Simulation summary

Compound	Symmetry	System	Theory	Remark	Result
clean Ru(0001)	-	surface Ru atom (bonded to 9 Ru, and to N of the adsorbate; 0.1 Å above the adsorbate-free surface's top heavy atom) beside the adsorbed product of the step NH3 → NH2* + H* (NH3 dissociates at a bond to H), coverage 0.99 per nm²	RPBE ΔSCF on r2SCAN+rVV10 geometries	the product may have lower forms	Ru 3d5/2 core-level binding energy (CLBE, Fermi-level reference, aligned to one measured peak) 279.87 eV; Ru 3d5/2 chemical shift referenced to the substrate's own Ru 3d5/2 line -0.13 eV
molybdenum disilicide	I4/mmm, no. 139	free-standing (110) nanofilm (thickness 0.68 nm), 3 atomic layers, with 5.6 F atoms/nm² adsorbed in an ordered layer on the top face	RPBE on rescaled r2SCAN geometries	this method missed its lab check on elements' work functions	work function Φ averaged over both faces 4.76 eV
amorphous SiOCN with 11 at.% H (Si40O40N18C10H14 model)	-	reaction Si-C + HF → Si-F + H-C of one molecule with one Si-C bond, at one 1.98 Å bond picked for a low product, with the attacked Si bonded to 3 O and 1 C, and the leaving C to 2 H and 2 Si at angles of 101°, 102° and 140° to the bond	PBE0-D3(BJ) on r2SCAN+rVV10 geometries	barely checked against measurements; the glass is a bond-switching model; probably about 0.2 eV too low, to judge by coupled cluster on molecules	E(TS) − E(free molecule) − E(empty glass) 0.92 eV; transition-state energy above the molecule's lowest state beside the bond 1.41 eV
bare (0001) surface of β-Si3N4	-	band of the antisymmetric C-H stretch of CH2 bonded to C and N (one mode per cell) at the reacting site after the step Hf(NEtMe)4 → Hf(NEtMe)3* + NEtMe*, 1.5 nm² cell	DFT-PBEsol	such values missed their lab check in r2SCAN+rVV10; the product may have lower forms	harmonic wavenumber 2848 cm-1
the gas-phase dissociative electron attachment e⁻ + TaF3 → TaF2 + F⁻	-	-	CCSD(T)//ωB97X-D3(BJ)	not checked against measurements; a ground state's spin is unsure	thermochemical threshold E_th(0 K) 3.25 eV
zinc sulfide	F-43m, no. 216	1/6[11-2](111) slip, in the glide set, beside an intrinsic fault, as in twinning	DFT-r2SCAN	not checked against measurements	unstable SFE with respect to the perfect crystal, out-of-plane relaxation only 781 mJ/m²; position of the unstable stacking fault as a fraction of the slip vector (normal relaxation only) 0.5; ideal shear strength (atoms relaxed only normal to the slip plane) 11.69 GPa; generalised planar fault energy at full slip, measured from the fault-free crystal, with relaxation restricted to the normal direction 11.6 mJ/m²
dissociation of adsorbed H2O into OH* and H* on Al-terminated Al3Ti(110)	-	-	RPBE//rev-vdW-DF2	-	energy barrier for the surface reaction from the adsorbed initial state 0.65 eV; saddle-point energy with respect to the gaseous reactant 0.43 eV
gaseous SiFCl2⁻	-	singlet, anion of: dichlorofluorosilyl radical	ωB97X-D3(BJ)	-	Si partial atomic charge (Hirshfeld) -0.03 e; F partial atomic charge (Hirshfeld) -0.28 e; Hirshfeld atomic charge of each Cl -0.35 e
α-cristobalite SiO2(101) with 4.9 single silanols per nm²	-	reaction O-H* + NiCp2 → O-Ni(C5H5)* + CpH (first ligand exchange), 1.63 nm² cell	RPBE//r2SCAN+rVV10	r2SCAN+rVV10 missed its lab check on barriers	transition-state energy relative to the adsorbed state 1.33 eV; saddle-point energy relative to the separated reactants 1.50 eV; overall activation energy, largest rise from any state to a later one, with desorption included 1.50 eV
the gas-phase reaction [Lu(OtBu)3]2 → 2 Lu(OtBu)3	-	-	a collision-limit estimate on ωB97M-V//PBE0-D3(BJ)	not checked against measurements	log10 of an upper bound on the high-pressure rate constant in s⁻¹ at 200 °C -13.1; log10 of an upper bound on the high-pressure rate constant in s⁻¹ at 300 °C -6.7; log10 of an upper bound on the high-pressure rate constant in s⁻¹ at 400 °C -2.1
clean Cu(111)	-	O atom (in Cl2OP; bonded to P, and to Cu of the surface) of reacted POCl3 (split into Cl2OP (on Cu) and Cl (on Cu)), coverage 1.14 per nm²	r2SCAN on r2SCAN+rVV10 geometries	other products may be lower	Bader charge on O in the ground state -1.38 e; Q_Bader of O (final state, incl. core-hole charge) -0.86 e; adsorbate Bader electron gain in the core-hole state (overstates charge transfer) 0.62
CH4 on an unpassivated Si(100) wafer surface, p(2×2) with buckled dimers	-	coverage 0.85 per nm², intact	ωB97M-V//r2SCAN+rVV10	the same calculation in r2SCAN+rVV10 missed its lab check	E_ad (negative values indicate attraction to the surface) -0.24 eV